Zn3Ge2 in P4/mbm
functional: rSCAN
DOS near E_F (about ±0.2 eV): 0.357 states/eV per atom

ordered CaCl1.5Br0.5 in #187
functional: PBEsol+D3(BJ)
remark: doubtful
conduction-band effective mass: 1.29 mₑ